DFT results

formula & symmetry & system & method & remark & WF [eV] & experimental value \\
\hline
CaY$_{2}$Te$_{3}$ & - & (010) thin film, ≈9 Å thick, Ca → Pb substitution at the outermost Ca sites & r²SCAN & - & 3.10 & - \\
TiNbMoCo & #44 & (100) facet, 9.6 Å thin film & r²SCAN & - & 3.98 & - \\
hexagonal chromium disilicide & - & (0001) facet, 12.6 Å thin film & rSCAN & - & 4.24 & CrSi2 (C40, P6222): work function = 3.9 eV \\
Co$_{5}$Ag$_{3}$ & #44 & (100) facet, 3.9 Å thin film & PBEsol & - & 4.39 & - \\
PtAl$_{3}$ & #62 & (100) facet, 10.2 Å thin film & HSE12s & - & 4.24 & - \\
Mg$_{3}$Ga & - & (111) thin film, ≈12 Å thick, Ga → Y substitution at the outermost Ga sites & PBEsol & - & 2.96 & - \\
TiCo$_{3}$ & - & (0001) thin film, ≈8 Å thick, Ti → Ta substitution at the outermost Ti sites & PBEsol & - & 5.07 & - \\
Li$_{2}$IrSi$_{3}$ & #194 & (10$\bar{1}$0) facet, 8.6 Å thin film & PBEsol & - & 3.94 & - \\
Mg$_{3}$RhGa$_{2}$ & #71 & (001) facet, 7.7 Å thin film & HISS & - & 3.66 & - \\
Co3Pt3Ni2 & Immm & (100) surface, 9.1 Å film & PBEsol & - & 5.09 & - \\
Y$_{2}$ZrRh$_{3}$ & #164 & (10$\bar{1}$0) facet, 12.2 Å thin film & MS-B86bl & - & 2.73 & - \\
Au$_{8}$Sn & #139 & (110) facet, 12.5 Å thin film & HSE06 & - & 4.86 & - \\
Mn5Ge & - & (100) film, about 7 Å thick & r²SCAN & doubtful & 4.31 & - \\
W2Mo2Co & Cm & (010) surface, 9.4 Å film & r²SCAN & - & 3.88 & - \\
Ru$_{2}$Co$_{2}$NiSi$_{10}$ & - & (110) thin film, film thickness ~9 Å, plane indexed on the ordered lattice, V replacing the outermost Co atoms & HSE12 & doubtful: this k-mesh is coarse for a metal & 4.09 & - \\
ZrPd5Ag2 & I4/mmm & (100) surface, 10.1 Å film & PBEsol & - & 4.63 & - \\
SrZnSn2 & P21/m & (010) surface, 6.8 Å film & BEEF-vdW & - & 4.11 & - \\
PrRh2Si2 & I4/mmm & (100) surface, 4.0 Å film & PBEsol & - & 4.15 & - \\
IrRhNi$_{2}$ & #119 & (100) facet, 5.4 Å thin film & LDA & - & 5.30 & - \\
Ni3Sn4 & R-3m & (0001) surface, 8.7 Å film & BEEF-vdW & - & 4.08 & - \\
PtPd$_{6}$Ag$_{2}$ & #12 & (100) facet, 12.4 Å thin film & TM & - & 4.76 & - \\
RuRh$_{3}$ & #139 & (100) facet, 7.5 Å thin film & WC & - & 5.18 & - \\
MnCo3Al4 & P4/mmm & (110) surface, 10.0 Å film & WC & - & 4.68 & - \\
fluorite-type PtSn$_{2}$ & - & (311) facet, 3.9 Å thin film & r²SCAN & - & 4.30 & - \\
AlB2 & P6/mmm & (10-11) surface, 6.1 Å film & r²SCAN & - & 4.55 & - \\
TaVW$_{4}$ & #123 & (110) facet, 4.4 Å thin film & PBEsol & - & 4.73 & - \\
SrAg2Al2 & P4/nmm & (110) surface, 6.6 Å film & r2SCAN+SOC & - & 3.52 & - \\
U$_{2}$RhC$_{2}$ & #139 & (001) facet, 6.2 Å thin film & optB86b-vdW & - & 3.26 & - \\
Li$_{2}$CaGe & #225 & (110) facet, 13.9 Å thin film & r²SCAN & doubtful & 2.83 & - \\
SrVCoP$_{2}$ & #119 & (100) facet, 5.7 Å thin film & r²SCAN & doubtful & 3.53 & - \\
TaCo$_{4}$Al$_{5}$ & #123 & (110) facet, 8.0 Å thin film & mBEEF & - & 4.76 & - \\
PtCu$_{2}$Al & #216 & (110) facet, 6.3 Å thin film & WC & - & 4.87 & - \\